Computed values

Calculations on Na3Sr2SbO6 [C2/m, no. 12] with DFT-r2SCAN yield a shortest Sb–O bond length of 2.02 Å, a shortest Na–O bond length of 2.33 Å and a shortest Sr–O bond length of 2.48 Å.

With r2SCAN+U, we obtain for FeCO3 [C2/c, no. 15] a shortest C–O bond length of 1.28 Å and a shortest Fe–O bond length of 2.12 Å.

Calculations on Sc4GaSnN (scandium gallium tin nitride) [Cmcm, no. 63] with DFT-r2SCAN yield a shortest Sc–N bond length of 2.16 Å, a shortest Sc–Ga bond length of 2.95 Å and a shortest Sc–Sn bond length of 2.95 Å.

With r2SCAN+rVV10, we obtain for Mg3MnSe4 (magnesium manganese selenide) [Pmn2_1, no. 31] a shortest Mn–Se bond length of 2.54 Å and a shortest Mg–Se bond length of 2.56 Å.